Computed values

formula; space group; system; expt.; theory; remark; result
Bi2S2Se; R-3m, rhombohedral; -; -; PBEsol+D3(BJ); -; calculated band gap 0.85 eV
CaNi4Sn2; I4/mcm; Ga substituting for Sn, 1 in 8; -; r2SCAN; -; "lattice constant a 7.615 Å; lattice constant c 7.723 Å; mean distance from the doped site to its 8 nearest neighbours 2.508 Å; change in volume per atom -1.535 %"
Pt8Ni; I4/mmm; (100) surface, 4.1 Å film; -; PBEsol+SOC; doubtful; "density of states within about 0.2 eV of the Fermi level 1.983 states/eV per atom; largest spin moment on one atom 0.501 μB; largest orbital moment on one atom, in size 0.039 μB"
W2Mo3; -; slab cut parallel to the (110) plane, thickness of about 9 Å, with substitution of the outermost Mo by Nb; -; HSE06; -; calculated band gap 0.00 eV
Ni3C (11-20) surface; P6_322, hexagonal; 4.5 Å slab; -; r2SCAN+rVV10; -; work function 4.74 eV
ScAg2In; Fm-3m, cubic; neutral Vac_Ag center, pure-element reservoirs, 64-atom supercell; -; PET-OMAD-S (machine-learned potential); -; formation energy 0.66 eV
CdHgZn6Se8; Cm, monoclinic; -; -; HSEsol; -; calculated band gap 1.40 eV
Ag7Cu; P4/mmm, tetragonal; neutral B_i center, 32-atom host supercell; -; r2SCAN; -; largest shift of a host atom 0.384 Å
MoGeSi (100) surface; P4/nmm, tetragonal; 8.5 Å slab; -; r2SCAN+SOC; -; work function 4.75 eV
VMo (110) surface; Pm-3m, cubic; 12.9 Å slab; -; HISS+SOC; -; calculated band gap 0.00 eV
MgTi4InC2; P-6m2, hexagonal; Au_Mg center, site fraction 1/4; -; HSE06; -; density of states within about 0.4 eV of the Fermi level 0.383 states/eV per atom
PdNi3GeSi; P3m1; (11-20) surface, 4.0 Å film; -; r2SCAN; -; surface energy 1.63 J/m2
SnGe2 (110) surface; Imma, orthorhombic; 8.0 Å thick hydrogen-passivated film; -; r2SCAN+rVV10; -; electron affinity 3.34 eV
PtS2; R-3m, rhombohedral; -; PtS2 (P-3m1): band gap = 0.95 eV (layer-type structure); TASK; -; calculated band gap 1.39 eV
BaPt2Zn4; -; slab cut parallel to the (100) plane, approximately 8 Å thick, indexed in the ordered unit cell, with Ga on the outermost Zn sites; -; LDA; -; work function 3.87 eV
Zr4ZnSb (101) surface; P4/mcc, tetragonal; 8.6 Å slab; -; SG4; -; work function 3.55 eV